Calculated properties

Al4Cu2Nb3 (C2/m) / SevenNet-l3i5 (machine-learned potential) / volume: 15.6 Å³/atom
AlAuBr3Cl (P1) / PET-OMAD-S+D3(BJ) (machine-learned potential) / volume: 27.8 Å³/atom
Hg3MgSe2Te2 (Pmm2), antimony-on-selenium substitution (SbSe) (next to 4 Hg), 1 in 8 / rev-vdW-DF2 / computed gap between filled and empty levels: 0.000 eV
AlIn6P5Sb2 (P1) / GW (G0W0@r²SCAN) / computed widest gap near the Fermi level: 0.824 eV / computed gap between filled and empty levels: 0.824 eV
LaInOSe2 (Aem2) / PET-OMAD-S+D3(BJ) (machine-learned potential) / volume: 21.7 Å³/atom
MoSe8Ti5 (P1), far pair / r²SCAN / shortest distance between the two Mo atoms: 4.721 Å
Ta8VN9 (R3m), close pair / SG4 / density of states within about 0.4 eV of the Fermi level: 0.081 states/eV per atom
fluorite-type CoSi2 (Fm-3m), titanium-on-cobalt substitution (TiCo), 1 in 8 / r²SCAN / substitution energy: 1.60 eV
F4MgPd (010) (Cmmm), 13.3 Å film / HSE / computed band gap: 0.00 eV
BaFeSi3 (100) (I4mm), 6.4 Å film / HSE (remark: doubtful) / work function: 3.37 eV
Ge6Sn (P-1), aluminum-on-tin substitution (AlSn), 1 in 4 / PBEsol+SOC (remark: doubtful: it includes the strain energy of another functional's geometry) / substitution energy: 0.12 eV
Ru7Rh (P-6m2), Mn substituting for Ru (site 4 of 4), 14.3% Mn / WC / density of states within about 0.4 eV of the Fermi level: 0.944 states/eV per atom
AgAu7Sb2Sn2 (C2/m), neutral gold vacancy (VAu) (12-fold site), 24-atom cell, from the pure elements / GGA-PBEsol / formation energy: 0.88 eV
Cs2Y2S3Te (P3m1), (11-20) surface, 4.1 Å film / r²SCAN / electron affinity: 2.08 eV
CdPb5Se6 (010) (C2/m), 6.4 Å film / GGA-PBEsol (remark: doubtful) / work function: 4.45 eV
La3MoO6 (R-3), neutral Mo vacancy (site 1 of 2), 40-atom cell / HSE (remark: not the ground state; doubtful: two programs disagree under PBEsol) / net spin moment of the cell: 6 μB
As2Sb2Te3 (Pm) / PET-OMAD-S (machine-learned potential) (remark: doubtful: it includes the strain energy of another functional's geometry) / energy of mixing from Sb4Te3 and As4Te3 in the R-3m structure: 4.979 meV/atom
HgMg2Se3 (Cc) / MACE-MPA-0+D3(BJ) (machine-learned potential) / bulk modulus: 48 GPa
CdS3Zn2 (Cm), neutral sulfur vacancy (VS) (site 6 of 6), 36-atom cell, from the pure elements / HSE (remark: doubtful: it includes the strain energy of another functional's geometry) / formation energy: 2.28 eV
Al4AsGaP4 (010) (Cm), 7.8 Å film / WC (remark: doubtful: it includes the strain energy of another functional's geometry) / surface energy: 0.96 J/m2
Fe7Pt6 (R-3m) / r²SCAN / net magnetic moment: 1.68 μB/atom
P3Se2TeY6 (P-1), bromine-on-selenium substitution (BrSe), 1 in 6 / r²SCAN / substitution energy: 1.20 eV
AgInSn (F-43m), (110) surface, 9.3 Å film / HSE (remark: doubtful: it includes the strain energy of another functional's geometry) / surface energy: 0.47 J/m2
A15 Mo3Sn (Pm-3n), Mn substituting for Mo, 1 in 24 / r²SCAN / density of states within about 0.4 eV of the Fermi level: 0.561 states/eV per atom / spin polarisation near the Fermi level: 3.57 % / largest spin moment on one atom: 3.534 μB